DFT results

| Crystal | Case | Functional | Al-Br distance (bond that the reaction forms) [Å] | Al-Br Mayer bond order (bond that the reaction forms) |
|---|---|---|---|---|
| intermediate in the gas-phase ligand-exchange reaction Ti(CH₃)₃Br + Al(CH₃)₃ → Ti(CH₃)₄ + Al(CH₃)₂Br | off-path singlet with both the original and the newly formed bonds | ωB97X-D3(BJ) | 2.44 | 0.58 |